Simulation summary

[HSE06] silicon, Pd_{Si} center, -1 charge state, S = 1/2, symmetry close to C1 (remark: not the lowest state that a search found; the ground state is unsure): total palladium spin population = 0.22 electrons, total silicon spin population = 0.78 electrons